According to WC, Ga2NP (R3m) (+1% [1-100] uniaxial strain) has a density of states within about 0.2 eV of the Fermi energy of 0.077 states/eV per atom.
According to PET-MAD-S 1.6+D3(BJ) (machine-learned potential), ordered Sn0.25Ge0.75S2 (C2/m) has a Voigt–Reuss–Hill shear modulus of 25.27 GPa, a Young's modulus E in the Hill approximation of 64.77 GPa and a ν (Hill average) of 0.281.
At the LDA level, TaTe2H (R3m) shows a C33 of 43.15 GPa, a C44 of 17.10 GPa and a ν (Hill average) of 0.208.
At the r²SCAN level, In3AlBa (I4mm) (keeping the BaMgIn3 lattice) shows a mean nearest-neighbor separation of 3.052 Å and an average distance from the Al site to its 5 nearest neighbors of 2.894 Å.
At the r2SCAN+rVV10 level, CuPt2Mg3 (Cmmm) shows an atomic volume of 15.2 Å³ per atom.
At the PBEsol+DMFT level, CuSnO2 (P63/mmc) shows a highest long-lived on-site d-electron moment in the paramagnetic (PM) phase of 0.871 μ_B and a largest equal-time local magnetic moment of any d shell of 0.964 μ_B.
At the r²SCAN level, SnSr2Ba3S6 (C2) shows a lowest optical phonon frequency at Γ (imaginary shown as negative) of 23.38 cm^-1, an average electronic part of the relative permittivity of 5.105 and a static refractive index n(0) averaged over directions of 2.260.
At the PET-OMAD-S (machine-learned potential) level, CdAg2SiS2Se2 (Fmm2) shows a Voigt–Reuss–Hill shear modulus of 14.87 GPa, a Young's modulus E in the Hill approximation of 41.23 GPa, a ν (Hill average) of 0.387, a longitudinal wave velocity of the polycrystalline aggregate of 3.940 km s⁻¹, an isotropic aggregate VS of 1.695 km s⁻¹ and a Debye characteristic temperature from elastic data of 199.9 K.
At the PBEsol on HSE06 bands + SOC level, MgCdSe2 (P-4m2) (-3.6% biaxial strain in the (001) plane) shows a one-third of the trace of the electron mobility tensor at 300 K of 390.9 cm2/V·s, an electron mobility at 300 K averaged over directions in the strained plane of 389.9 cm2/V·s, an out-of-plane electron mobility at 300 K under in-plane strain of 393.0 cm2/V·s, an isotropically averaged hole mobility (T = 300 K) of 44.73 cm2/V·s, a ⟨μh⟩ in the strained plane (300 K) of 51.45 cm2/V·s and a mobility of holes along the normal to the strained plane at T = 300 K of 31.30 cm2/V·s.
According to PBEsol, Cr2O (P-3m1) (remark: not the ground state; doubtful) has a lowest optical phonon frequency at Γ (imaginary shown as negative) of -55.66 cm^-1.
According to r²SCAN, Cu2ZnGeSe2STe (P1) has an atomic volume of 22.2 Å³ per atom.
According to AM05, SnMoW (I4/mmm) has an atomic volume of 18.2 Å³ per atom.
According to r2SCAN+SOC, Zr3N2 (R-3m) (under an applied pressure of 3 GPa) (remark: doubtful: the average over energy may be far from the value at the Fermi level itself, and can even change the other way) has a density of states within about 0.2 eV of the Fermi energy of 0.424 states/eV per atom.
According to PBEsol, TaYO4 (I41/amd) has a directionally averaged lattice thermal conductivity κL at 300 K of 2.870 W/(m K), a lattice thermal conductivity κ⊥ (normal to c) at 300 K of 2.756 W/(m K), a lattice thermal conductivity in the c direction at 300 K of 3.096 W/(m K) and an average lattice thermal conductivity of the isotopically pure crystal at 300 K of 2.870 W/(m K).
According to r²SCAN, KHBr2 (R-3m) has an atomic volume of 36.4 Å³ per atom.
According to Stillinger-Weber (force field), ordered Hg0.5Zn0.5Te (P3m1) (remark: without LO-TO splitting) has a highest-frequency Γ mode without LO–TO splitting of 269 cm^-1.